[GGA-PBEsol] rhombohedral SrPdSb₂O₆ (space group R3) (remark: doubtful: two programs disagree under PBEsol; without LO-TO splitting): top zone-centre optical mode = 631 1/cm
[rVV10] C2I4O2Pt2 (space group C2/c), +1.6% biaxial strain in the (010) plane, other dimensions held (remark: doubtful): electron effective mass m* = 1.54 m_0
[PET-OMat-S (machine-learned potential)] Ta5Cr4Mo (space group P4/mmm), on the lattice of Ta5W4Mo: Hill shear modulus = 39.87 GPa, Hill-averaged Young's modulus = 109.6 GPa, elastic stiffness coefficient c11 = 234.7 GPa, elastic stiffness coefficient c12 = 97.88 GPa, elastic stiffness coefficient c13 = 101.4 GPa, elastic stiffness coefficient c33 = 243.5 GPa
[BEEF-vdW] ZrTi7Au2Ag2 (space group I4mm), +2.25% biaxial strain in the (001) plane, other dimensions held: D(E) averaged from about 0.4 eV below to about 0.4 eV above E_F = 0.877 states/eV per atom
[SevenNet-0 (machine-learned potential)] tetragonal SrCaCu₂F₈ (space group I422): Hill shear modulus = 27.55 GPa, Hill-averaged Young's modulus = 72.93 GPa, elastic stiffness coefficient c11 = 98.17 GPa, elastic stiffness coefficient c12 = 52.82 GPa, elastic stiffness coefficient c13 = 49.27 GPa, elastic stiffness coefficient c33 = 124.4 GPa
[r²SCAN] orthorhombic Mn₃Ga₄ (space group Immm): net magnetization = 1.33 μB per atom
[HSE] rhombohedral AgInSeS (space group R3m): calculated smallest direct gap = 0.656 eV
[DD-r2SCANH] HgCN2 (space group P21/c), -0.5% biaxial strain in the (001) plane: onset of the high-absorption region (α ≥ 10/μm) = 4.643 eV, power reflection coefficient at 589 nm = 12.74 %, n(589 nm) = 2.110, absorption index k at 589 nm = 0.000, n(193 nm) = 2.111, absorption index k at 193 nm = 1.085
[GGA-PBEsol] tetragonal Mn₄FePtPd₄ (space group P4mm) (remark: not the ground state): cell volume per atom = 14.1 A^3/atom
[PET-MAD-S 1.6+D3(BJ) (machine-learned potential)] trigonal ZnSnCl₆ (space group P3̄): E_form = -1.21 eV/atom
[HSE] hexagonal In₂SnN (space group P6₃/mmc): E_form = 0.36 eV/atom
[AM05] A15 Cr₃Ge, [111] axis strained uniaxially by +1%: D(E) averaged from about 0.2 eV below to about 0.2 eV above E_F = 0.751 states/eV per atom, strain energy per atom = 1.235 meV atom⁻¹, axial stress under uniaxial loading (tensile positive) = 3.441 GPa
[LAK] rhombohedral In₂GaAlP₄ (space group R3m): m_h* (harmonic average over directions) = 0.307 m_0
[GGA-PBEsol] hexagonal NaBeAs (space group P6₃/mmc), (101̄0) biaxial strain, ε = +2%: lowest Γ-point phonon frequency excluding acoustic modes (imaginary reported as negative) = 60.33 1/cm
[TASK] monoclinic PbAg₂GeS₃Se (space group P2₁): calculated smallest direct gap = 1.915 eV
[r2SCAN-L] hexagonal Rh₃Co (space group P6₃/mmc): D(E) averaged from about 0.2 eV below to about 0.2 eV above E_F = 1.006 states/eV per atom, spin polarization around the Fermi energy = -11.85 %, largest atomic spin magnetic moment = 2.015 μ_B
[r²SCAN] tetragonal YZrCo₂ (space group P4/mmm): E_form = -0.27 eV/atom
[GGA-PBEsol] monoclinic Pb₄CdS₂Te₃ (space group Cm), P = 2 GPa (remark: doubtful: the gap is so narrow that the bands may be inverted): m_h* (harmonic average over directions) = 0.176 m_0
[r²SCAN] orthorhombic La₂RuFeSi₄ (space group Amm2): cell volume per atom = 18.6 A^3/atom
[HSE06+D3(BJ)] triclinic C₁₂H₁₀Cl₂ZnN₂O₄ (space group P1̄), in the C₁₂H₁₀Cl₂HgN₂O₄ lattice: calculated band-gap energy = 3.91 eV
[MS1] monoclinic La₃Pt₃InGaSn (space group Pm), (100) biaxial strain, ε = -4.5%: D(E) averaged from about 0.2 eV below to about 0.2 eV above E_F = 0.526 states/eV per atom
[r²SCAN] orthorhombic Cu₂TlBSe₄ (space group Ama2): E_form = -0.17 eV/atom
[HSE06+D3] trigonal Ga₇AlSe₅S₃ (space group P3m1), P = 2 GPa: lattice parameter along the a axis = 3.652 Å, unit-cell parameter c = 31.01 Å, crystal density = 4.664 g cm⁻³, average distance from each atom to its closest neighbor = 2.391 Å, d_min(S–first shell) = 2.341 Å, d_max from S to its first coordination shell = 2.347 Å
[SOGGA] hexagonal RbKNaAs (space group P6₃mc): K_0 = 16 GPa
[r2SCAN+SOC] rhombohedral MgTi₃Ru₄ (space group R3̄m): cell volume per atom = 14.4 A^3/atom
[OFR2] Nb3B2 (space group P4/mbm), +3% uniaxial strain along [110], other dimensions held: D(E) averaged from about 0.2 eV below to about 0.2 eV above E_F = 0.278 states/eV per atom
[PET-OMat-S (machine-learned potential)] orthorhombic SrPd₅Ge₂ (space group Immm) (remark: without LO-TO splitting): top zone-centre optical mode = 241 1/cm
[vdW-DF-C09] C15H15N3O2 (space group P-1), at 3 GPa: electron effective mass m* = 2.10 m_0
[SevenNet-0 (machine-learned potential)] tetragonal Rb₂TeO₂F₄ (space group I4/m), [100] axis strained uniaxially by -1.5%: cell volume per atom = 20.8 A^3/atom
[MACE-MPA-0 (machine-learned potential)] monoclinic LaSnO₂Br (space group Cm): K_0 = 45 GPa
[Stillinger-Weber (force field)] monoclinic Cd₃Hg₄SSe₆ (space group Cm): cell volume per atom = 27.5 A^3/atom
[GGA-PBEsol] trigonal PbZn₅Se₆ (space group P3m1): cell volume per atom = 24.4 A^3/atom